Calculated properties

According to PBEsol, ZrPtNiPd3 (R3m) (remark: doubtful: the cell and its end members may not have kept one structure) has a mixing energy relative to ZrPtNi4 and ZrPtPd4 in the F-43m structure of 1.700 meV/atom. According to PBEsol, ZrPtNi2Pd2 (No. 44) (remark: doubtful: the cell and its end members may not have kept one structure) has a mixing energy relative to ZrPtNi4 and ZrPtPd4 in the F-43m structure of 11.23 meV/atom.